Computed values

| crystal | space group | system | theory | magnetic moment per atom [μ_B/atom] |
|---|---|---|---|---|
| CoNiAl | #216 | on the lattice of CoCuAl | LAK | 0.77 |
| CrFeCN | #156 | -2.4% biaxial strain in the (0001) plane, other dimensions held | PBEsol | 0.50 |